First-principles data

| formula | symmetry | case | theory | remark | result |
|---|---|---|---|---|---|
| PdNiGe2 | Pmn2_1, #31 | under uniaxial strain of -2.4% in the [010] direction | GGA-PBEsol | doubtful | energy relative to the unstrained cell 3.921 meV/atom |
| Ba2Ta2O7 | Imma, #74 | (010) biaxial strain, ε = +2.25% | r2SCAN meta-GGA | - | energy relative to the unstrained cell 11.02 meV/atom; mean in-plane stress, positive in tension 5.339 GPa |
| CuPt-ordered Ga0.5Al0.5As | - | under uniaxial strain of -1.5% in the [0001] direction | GFN1-xTB (tight binding) | - | energy relative to the unstrained cell 1.504 meV/atom; uniaxial stress, positive in tension -1.416 GPa |
| WMoS4 | P-6m2 | +1.5% biaxial strain in the (0001) plane | DFT-LDA | - | energy relative to the unstrained cell 6.819 meV/atom; mean in-plane stress, positive in tension 4.364 GPa |
| thortveitite-type zinc pyrovanadate | - | (010) biaxial strain, ε = +3% | GGA-PBEsol | - | energy relative to the unstrained cell 8.502 meV/atom; mean in-plane stress, positive in tension 4.095 GPa |
| ordered Mg0.25Zn0.75O | Cm, #8 | (100) biaxial strain, ε = -1.2% | MACE-MPA-0 (machine-learned potential) | - | energy relative to the unstrained cell 2.401 meV/atom; mean in-plane stress, positive in tension -2.635 GPa |
| rutile germanium(IV) oxide | P4_2/mnm, #136 | (001) biaxial strain, ε = -3% | rigid-ion Morse (force field) | - | energy relative to the unstrained cell 29.36 meV/atom; mean in-plane stress, positive in tension -17.58 GPa |
| rhombohedral BaTiO3 | R3m | +0.8% biaxial strain in the (0001) plane | DFT-LDA | - | energy relative to the unstrained cell 1.818 meV/atom; mean in-plane stress, positive in tension 2.950 GPa |